DFT results

derived from HSE06, and from the study of self-trapping (r²SCAN, with the carrier's self-interaction removed), with any spin-orbit correction run on Mg1 O3 Zr1 (R3c, no. 161) finished: theoretical band gap (including any spin-orbit correction) minus the self-trapped electron level depth = 5.17 eV
derived from HSE06, and from the study of self-trapping (r²SCAN, with the carrier's self-interaction removed), with any spin-orbit correction run on K2 O3 Zr1 (Pnma, no. 62) finished: theoretical band gap (including any spin-orbit correction) minus the self-trapped electron level depth = 4.28 eV